compound & symmetry & case & functional & workfunction [eV] \\
\hline
BiIn$_{2}$Sb & No. 11 & (0 1 0)-oriented surface, 4.8-Å-thick slab & PBEsol & 4.21 \\